formula	space group	system	functional	result
BiO4V	I41/acd, tetragonal	-	DFT-r2SCAN	Wulff-shape surface energy Σγ_hkl A_hkl/ΣA_hkl 0.35 J/m2; surface area fraction of the dominant form on the equilibrium crystal shape 79 %; ECS flatness 1; elongation of the Wulff shape 2.17; sphericity Ψ of the equilibrium particle shape 0.79; formation energy of a 5 nm nanoparticle -2.044 eV/atom
Li2Mo2Se3	P-1	(100) surface	DFT-r2SCAN	surface energy 0.33 J/m2
Pd2ScZr2	I4/mmm, tetragonal	face: (1 0 1)	DFT-r2SCAN	Wulff-shape surface energy Σγ_hkl A_hkl/ΣA_hkl 1.54 J/m2; ECS flatness 1.04; elongation of the Wulff shape 1; sphericity Ψ of the equilibrium particle shape 0.93; formation energy of a 5 nm nanoparticle -0.414 eV/atom; area fraction of {101} facets in the Wulff shape 1 %
HfLu3O12V4	P21/m, monoclinic	-	DFT-r2SCAN	G-modulus 83 GPa; Young's modulus of elasticity 218 GPa